When tetragonal P42/nmc ZrO₂ with Sc and Ta substituting 3.12% and 3.12% of the cations, respectively (fully relaxed Zr₃₀ScTaO₆₄ supercell, one special quasi-random structure) is calculated with HSE06 hybrid DFT (remark: not checked against measurements), the calculated band gap Eg (counting any defect levels) is 5.61 eV. We ran detailed balance with unit sticking on RPBE//rev-vdW-DF2 on Al(Me-amd)I2 adsorbed on Al/Co-terminated CoAl(110) (Me-amd: N,N'-dimethylacetamidinate) (remark: the same calculation in rev-vdW-DF2 missed its lab check on binding energies; an adsorbate has partly split) and found that its common logarithm of the desorption rate coefficient k_des in s⁻¹ at 200 °C is 0.7, its common logarithm of the desorption rate coefficient k_des in s⁻¹ at 300 °C is 3.8 and its common logarithm of the desorption rate coefficient k_des in s⁻¹ at 400 °C is 5.9. When a Ga atom (bonded to 4 O; 2.12 Å from the defect) at an O vacancy (charge +2; the missing O was bonded to 1 In and 2 Ga; nearest metals In at 1.8 Å, Ga at 2.1 Å, Ga at 2.9 Å, Zn at 3.2 Å and Ga at 3.3 Å) in a-InGaZnO (In:Ga:Zn = 1:2:1) is calculated with HSE06 on r2SCAN geometries (remark: such values missed their lab check; a learned potential made the glass), the C_Q (e²qQ/h) of ⁷¹Ga is 22.7 MHz. When the reaction H2O(g) → O(surface) + H2(g) on H/Si₀.₅Ge₀.₅(100)-(2×1) (one H per dimer atom) + 6.5 O(ads) per nm² (cell area 1.23 nm²) is calculated with HSE06//r2SCAN+rVV10 (remark: r2SCAN+rVV10 missed its lab check on metals; a rebuilt layer, which a real surface needn't reach; one random arrangement of the alloy), the average ΔE of reaction over the coverage range from zero to the present coverage is -1.02 eV. When the gas-phase reaction Hf(CH3O)3Cp + HOSiH2OSiH2OH → Hf(OSiH2OSiH2OH)(CH3O)2Cp + CH3OH (second reactant: a molecular model of a pair of neighbouring silanols; surface modeled: silica) is calculated with r2SCAN-D4//ωB97X-D3(BJ) (remark: not checked against measurements; the new group bends back onto the metal, which a surface may not allow), the 298 K reaction enthalpy is -43.8 kJ mol⁻¹. We ran LAK on r2SCAN geometries on a Zn atom (bonded to 3 O at 1.89 to 1.93 Å) in amorphous InGaZnO4 (defect-free, quenched sample 1) (remark: such values missed their lab check; a learned potential made the glass) and found that its C_Q(⁶⁷Zn) is 51.3 MHz. We ran r2SCAN meta-GGA on bcc Mo(110) under a thin melt-quenched Si3N4 layer (layer of 50 atoms per nm², mean of 2 samples, 112 Å² surface cell) (remark: not checked against measurements; a learned potential made the layer) and found that its k∥-conserving fraction of electron reflection is 0.31 and its interband reflection probability of electrons is 0.43. When the gas-phase reaction RhCp(CO)2 → Rh(CO)2 + Cp is calculated with rev-vdW-DF2//PBE0-D3(BJ) (remark: not checked against measurements), the ΔH_298K of reaction is 366.5 kJ mol⁻¹. When the reaction OH(surface) + HCl(g) → Cl(surface) + H2O(g) on hydroxylated bixbyite Y₂O₃(111) with a bridging OH coverage of 3.1 per nm², in which 0.5 OH per nm² have been replaced by Cl (cell area 1.94 nm²) is calculated with rev-vdW-DF2//r2SCAN+rVV10 (remark: not checked against measurements), the average ΔE of reaction over the coverage range from zero to the present coverage is -0.99 eV. We ran r2SCAN+rVV10 on iPrOH adsorbed on bare RuAl(110) (not dissociated, surface concentration 1.00E14 cm-2) (remark: this method missed its lab check) and found that its ΔE_ads (negative means binding) is -1.01 eV. We ran PBEsol + defect scattering theory on diplatinum silicide in I4/mmm, tetragonal (remark: not checked against measurements; this defect holds the excess only below a site fraction of about 1e-04 at 400 °C; spin-orbit coupling would change it) and found that its residual resistivity per at.% excess Si in the dilute limit, with Pt vacancies as the compensating defect is 20.1 uOhm cm. When migration of the H interstitial in elemental ruthenium in P6₃/mmc, hexagonal is calculated with PBEsol on rescaled r2SCAN geometries (remark: the same calculation in r2SCAN missed its lab check on activation energies), the diffusion barrier along [001] without ZPE correction is 0.57 eV and the Em along [001] (incl. r2SCAN ZPE) is 0.62 eV. When a N_Ga center in gallium mononitride (total magnetic moment 0 μB for q = 0 and 1 μB for q = -1, metastable configuration at q = 0) is calculated with DD-r2SCAN (remark: such values missed their lab check), the full width at half maximum of the emission band at 0 K for electron capture at charge 0 is 0.37 eV and the full width at half maximum of the emission band at 0 K for hole capture at charge -1 is 0.45 eV. When a V_O+2H complex in a-InZnO (In:Zn = 1:5) (site mean) is calculated with DD-PBE0 + transition-state theory with r2SCAN prefactors (remark: a learned potential made the glass; not checked against measurements; in r2SCAN it would probably ionise first at some sites; a larger cell would probably lower r2SCAN's barrier at most sites), the decimal logarithm of the per-second rate of the lowest-barrier step from two metal-bonded H to H₂ at 100 °C, charge 0 is -4.6, the decimal logarithm of the per-second rate of the lowest-barrier step from two metal-bonded H to H₂ at 250 °C, charge 0 is 0.7 and the decimal logarithm of the per-second rate of the lowest-barrier step from two metal-bonded H to H₂ at 400 °C, charge 0 is 3.6. We ran r2SCAN+rVV10 on the reaction B-O + H2O → B-OH + H-O of one molecule with one B-O bond in B- and P-doped silica glass with B:P:Si = 3:2:14 (simulated as Si₂₈B₆P₄O₇₅) (one typical scissile bond of 1.38 Å, first coordination shell of the attacked B: 3 O, of the leaving O: 1 B and 1 P subtending 142°) (remark: this method missed its lab check on reaction energies; the glass is a bond-switching model) and found that its G(products) − G(reactants) at 25 °C with each gas at 1 bar is 0.17 eV, its G(products) − G(reactants) at 400 °C with each gas at 1 bar is 0.78 eV and its G(products) − G(reactants) at 900 °C with each gas at 1 bar is 1.55 eV. When the reaction Al(CH3CH(CH2)CH3)2(Cp)* → Al(CH3CH(CH2)CH3)(Cp)* + CH3CH(CH2)CH3* on Al-terminated Al3Ti(110) is calculated with harmonic transition-state theory on optB88-vdW//rev-vdW-DF2 (remark: the same calculation in rev-vdW-DF2 missed its lab check on barriers; the path may rise further; only an estimate, as no saddle converged), the log10 of the rate constant of the forward reaction in s⁻¹ at 200 °C is 5.2, the log10 of the rate constant of the forward reaction in s⁻¹ at 300 °C is 6.5, the log10 of the rate constant of the forward reaction in s⁻¹ at 400 °C is 7.4, the log10 of the backward rate constant in site⁻¹ s⁻¹ at 300 °C and unit coverages is 1.1 and the reactive sticking coefficient at 300 °C (log10) is -3.7. We ran r2SCAN+rVV10 on the short-circuited ZrN(111)/Pca2_1-ZrO₂(001)/ZrN(111) heterostructure with each electrode terminated by its Zr plane (8 cation planes thick, rocksalt ZrN coherently strained to the film, sharp interfaces, no domain walls, polarization with respect to cubic fluorite, plane number increasing across the film in the polarization direction) (remark: not checked against measurements; the electrode is strained by up to 6.2%) and found that its mean net Bader charge on the cations of cation layer 7 is 2.62 e and its mean net Bader charge on the cations of cation layer 8 is 1.94 e. When BuOH adsorbed on amorphous Si3N4 with 4.3 NH2 and 4.3 NH per nm² (not dissociated, surface concentration 0.86E14 cm-2) is calculated with ωB97M-V//r2SCAN+rVV10 (remark: not checked against measurements; one small patch, and a learned potential made the glass; the surface is metastable, as it has a lower form), the ΔE_ads (negative means binding) is -1.03 eV. When Sc on Si's site in diamond cubic Si in Fd-3m (net spin 0 μB at charge +1 and 1 μB at charge 0, in a metastable form at charge +1) is calculated with r2SCAN meta-GGA (remark: one charge would lose its carrier to a band; this method missed its lab check), the (0/+) donor level above the valence band is -0.10 eV and the (0/+) donor level below the conduction band is 0.88 eV. We ran r2SCAN+rVV10 on the removal of one surface atom as InH3(g) on initially clean InP(110) after adsorption of 10.9 H atoms per nm² (cell area 1.47 nm²) (remark: not checked against measurements; a rebuilt layer, which a real surface needn't reach; an upper bound) and found that its ΔE_rem (minimum over sites found, any ligands supplied by the surface) is 3.27 eV. We ran a mean-field microkinetic model on rev-vdW-DF2 (worse than guessing on published processes) on thermal ALD of tungsten films on W(110) from WO₂Cl₂, with O₂ as the second reactant (doses: 10 Pa for 2 s then 100 Pa for 10 s, with 5 s purges) (remark: this model missed its lab check; saturation is unsure, as dense layers rebuild the surface; no growth of W, with solid W17O47 favoured; that may be false, as this functional puts deposition too far uphill) and found that its net number of W atoms deposited per unit area per cycle at 100 °C is 0.00 atoms/nm², its net number of W atoms deposited per unit area per cycle at 200 °C is 0.00 atoms/nm², its net number of W atoms deposited per unit area per cycle at 300 °C is 0.00 atoms/nm² and its net number of W atoms deposited per unit area per cycle at 400 °C is 0.00 atoms/nm². When a C atom (bonded to O and Mo, and to 3 Mo of the surface) of intact adsorbed Mo(CO)6 on O(2×1)/Mo(110) with threefold-hollow adsorption at θ_O = 0.5 (at a coverage of 0.89/nm²) is calculated with PBEsol ΔSCF on r2SCAN+rVV10 geometries (remark: not checked against measurements; at best metastable, as a reacted form is lower), the chemical shift ΔEb of the C 1s photoelectron line after adding the work function of the surface without adsorbates, taking C attached to O and Mo in gas-phase Mo hexacarbonyl as zero is -3.48 eV. When a surface Ir atom (bonded to 9 Ir, and to Mo of the adsorbate; 0.1 Å above the adsorbate-free surface's top heavy atom) beside intact adsorbed MoO2Cl2 on clean Ir(111) (at a coverage of 0.98/nm²) is calculated with RPBE ΔSCF on r2SCAN+rVV10 geometries (remark: its lab check passed, but had no case like this; partly dissociated, with a bond stretched by over 18%; at best metastable, as a reacted form is lower), the binding energy Eb of the iridium 4f7/2 level with respect to the Fermi energy after calibration to one experimental line is 60.52 eV and the Ir 4f7/2 binding energy shift relative to the substrate peak is -0.28 eV. When the gas-phase dissociation PCl2(NEtMe) → PCl2 + NEtMe is calculated with r2SCAN-D4//ωB97X-D3(BJ) (remark: not checked against measurements), the bond dissociation energy at 0 K is 2.77 eV.